{"compound": "Ba2Zn2BiSbF2", "space_group": "P4mm", "method": "PBEsol", "lowest q = 0 optical phonon frequency ν_opt (minus sign if imaginary) [1/cm]": 25.33}
{"compound": "Pd2In3", "space_group": "P-3m1", "method": "MACE-MPA-0 (machine-learned potential)", "lowest q = 0 optical phonon frequency ν_opt (minus sign if imaginary) [1/cm]": 77.97}